Calculated properties

PBE0-D3(BJ)//ωB97X-D3(BJ) gives the gas-phase dissociative ionization e⁻ + OsMe2 → OsMe⁺ + CH3 + 2 e⁻ (remark: not checked against measurements) an Eth (thermochemical, 0 K) of 10.42 eV.